crystal & space group & theory & tuned short-range exact-exchange admixture [%] & mean-square spread of the Wannier orbital chosen for optimal tuning [Å²] \\
\hline
CsHgBO₃ & P2₁3, no. 198 & an optimally tuned hybrid (PBE-based) & 26.6 & 0.93 \\
LaTaSiO₆ & P312, no. 149 & an optimally tuned hybrid (PBE-based) & 27.7 & 1.07 \\
CdSiTeO6 & P312 & an optimally tuned hybrid (PBE-based) & 28.1 & 0.84 \\
InOI & Pmmn, no. 59 & an optimally tuned hybrid (PBE-based) & 40.7 & 2.09 \\
Li2SnO3 & C2/c & an optimally tuned hybrid (PBE-based) & 28.3 & 0.89 \\
NaIrS₂ & R-3m, no. 166 & an optimally tuned hybrid (PBE-based) & 12.9 & 1.49 \\
InSeI & Pnma, no. 62 & an optimally tuned hybrid (PBE-based) & 43.4 & 2.41 \\
NaZn3GaO5 & P1 & an optimally tuned hybrid (PBE-based) & 28.0 & 0.94 \\